Simulation summary

Sc2Co3Al (P63/mmc), (10-10) surface, 4.3 Å film
functional: r²SCAN
density of states within about 0.2 eV of the Fermi level: 0.715 states/eV per atom
spin polarisation near the Fermi level: -21.30 %
largest spin moment on one atom: 1.885 μB

YSc7 (Fm-3m)
functional: LDA
density of states within about 0.4 eV of the Fermi level: 1.890 states/eV per atom

Sc2InAl3N6 (scandium indium aluminum nitride) (Pmm2), P replacing N (P_N) (next to 4 Al and 2 In), substituted fraction x = 1/24
functional: DD-r²SCANH
calculated widest gap near the Fermi level: 2.344 eV
calculated gap between filled and empty levels: 2.344 eV

Ga2MgSe2Te2 (P1), Cu replacing Mg (Cu_Mg), substituted fraction x = 1/5
functional: PBEsol
substitution energy: 2.19 eV